First-principles data

Q: What does transition-state theory on rev-vdW-DF2//r²SCAN+rVV10 give for the reaction MoF6 → MoF5* + F* at a full inhibitor layer of aniline (bound by aniline → C6H6N* + ½ H2; 2.7 per nm²), less one molecule per cell, on pristine W(110) (lateral cell area 1.48 nm², under 10 Pa of gas) (remark: not checked against measurements; an unconfirmed saddle; with estimated vibrations)?
A: The Arrhenius activation energy for reaction from the adsorbed state (400 °C) is 0.16 eV, the log10[k(400 °C)/s⁻¹] for the adsorbed precursor state reacting is 12.0, the log10(k_−1/s⁻¹) for the reverse step at 400 °C is 11.0 and the log₁₀ of the forward reaction rate per surface site (s⁻¹) at 400 °C, back reaction ignored is 4.1.

Task: estimate the optB88-vdW//r²SCAN+rVV10 result for the reaction O-H* + Mo(MeCp)(CO)2(NO) → O-Mo(CO)2(NO)* + MeCpH (Mo(MeCp)(CO)2(NO) = dicarbonyl(methylcyclopentadienyl)(nitrosyl)molybdenum) at a full inhibitor layer of (dimethylamino)trimethylsilane (bound by SiMe3(NMe2) + H* → SiC3H9* + C2H7N; 2.8 per nm²) on a-SiO2 slab with 4.1 surface OH per nm² (supercell area of 1.45 nm²) (remark: not checked against measurements; one patch of a glass that a learned potential made; the slab has a lower form).
Answer: final-state energy with products adsorbed, relative to reactants at infinite separation 1.03 eV and energy of the separated products relative to the separated reactants 0.97 eV

Task: estimate the rev-vdW-DF2//r²SCAN+rVV10 result for a full inhibitor layer of FC6H4NH2 (bound by FC6H4NH2 + OH* → C6H5NF* + H2O) on a-HfO2 slab with 6.7 surface OH per nm² (1.19 nm² slab cell, inhibitor loading 3.3 molecules/nm²) (remark: r2SCAN+rVV10 missed its lab check on layers' densities and losses; one patch of a glass that a learned potential made).
Answer: total reaction energy of the layer divided by its number of molecules 0.21 eV

Q: What does transition-state theory on optB88-vdW//r²SCAN+rVV10 give for the reaction C4H7O2* + H2 → nPrCOOH + H* at a full inhibitor layer of butanoic acid (bound by nPrCOOH → C4H7O2* + ½ H2; 5.6 per nm²) on bare TiN(100) (1.78 nm² cell, gas at 10 Pa) (remark: r2SCAN+rVV10 missed its lab check on layers' densities and losses; other bonds change too)?
A: The Arrhenius activation energy for reaction from the adsorbed state (250 °C) is 2.61 eV, the log10[k(250 °C)/s⁻¹] for the adsorbed precursor state reacting is -15.1, the log10(k_−1/s⁻¹) for the reverse step at 250 °C is 3.9, the Arrhenius activation energy for desorption of the gaseous product at 250 °C is 1.48 eV, the log10(k_des/s⁻¹) of the gaseous product at 250 °C is 5.1 and the log10 of the fraction of impinging molecules that react at 250 °C is -27.2.

Task: estimate the transition-state theory on r²SCAN+rVV10 result for the reaction Ru(dmpd)2 → Ru(dmpd)* + dmpd* (Ru(dmpd)2 = bis(2,4-dimethylpentadienyl)ruthenium) at a full inhibitor layer of aniline (bound by aniline → C6H6N* + ½ H2; 5.4 per nm²), less one molecule per cell, on bare Cu(111) (1.48 nm² cell, gas at 10 Pa) (remark: not checked against measurements; a surface atom is drawn up, over an unknown barrier; from a constrained structure, not a true saddle; the final products' energy is unknown; the inhibitors move aside, over an unknown barrier; with estimated vibrations).
Answer: log10(net TOF / s⁻¹) at 150 °C, without competing reactions -36.3, log10(net TOF / s⁻¹) at 250 °C, without competing reactions -29.5 and log10(net TOF / s⁻¹) at 350 °C, without competing reactions -24.9

Q: What does transition-state theory on optB88-vdW//r²SCAN+rVV10 give for the reaction [C6H6N]* + MoCl5 → Cl* + [C6H6N]MoCl4 at a full inhibitor layer of aniline (bound by aniline + OH* → C6H6N* + H2O; 3.3 per nm²) on hydroxylated hexagonal La2O3(0001), with 10.0 OH per nm² (1.20 nm² cell, gas at 10 Pa) (remark: not checked against measurements; from a constrained structure, not a true saddle; the constraint may raise the top; the slab has a lower form; the surface has many forms, and lower ones may exist; with estimated vibrations)?
A: The log10 of the fraction of impinging molecules that react at 400 °C is -0.9.

Task: estimate the transition-state theory on optB88-vdW//r²SCAN+rVV10 result for the reaction Ru(EtCp)2 → C14H17Ru* + H* (by C-H scission; Ru(EtCp)2 = bis(ethylcyclopentadienyl)ruthenium) at a full inhibitor layer of CF3C2H4SH (bound by CF3C2H4SH → C3H4SF3* + ½ H2; 5.7 per nm²) on bare Ru(0001) (1.57 nm² cell, gas at 10 Pa) (remark: not checked against measurements; from a constrained structure, not a true saddle; the final products' energy is unknown; with estimated vibrations).
Answer: log10(net TOF / s⁻¹) at 150 °C, without competing reactions -75.4, log10(net TOF / s⁻¹) at 250 °C, without competing reactions -61.3 and log10(net TOF / s⁻¹) at 350 °C, without competing reactions -51.7

Q: What does transition-state theory on ωB97M-V//r²SCAN+rVV10 give for HfCl4 adsorbed on a full inhibitor layer of ethanol (bound by EtOH + OH* → C2H5O* + H2O; 3.4 per nm²) on amorphous MoO3, OH coverage 4.1 nm⁻² (native MoOx model) (supercell area of 1.46 nm²) (remark: not checked against measurements; its electronic state is in doubt; one patch of a glass that a learned potential made; with estimated vibrations)?
A: The Arrhenius desorption activation energy of the intact molecule at 250 °C is 1.49 eV, the log10(k_des/s⁻¹) for molecular desorption at 150 °C is 0.1, the log10(k_des/s⁻¹) for molecular desorption at 250 °C is 3.5 and the log10(k_des/s⁻¹) for molecular desorption at 350 °C is 5.8.

Task: estimate the HSE06-D3(BJ)//r²SCAN+rVV10 result for the reaction N-H* + RuO4 → N-RuO3(OH)* on Si(100)-(2×1), with one NH2 and one H on each dimer, and every NH2 on the same side of the row (1.18 nm² cell) (remark: r2SCAN+rVV10 missed its lab check on barriers; a lower, reacted state exists; an electron probably moves on adsorption; its electronic state is in doubt).
Answer: ΔE‡ (from the adsorbed state) 0.95 eV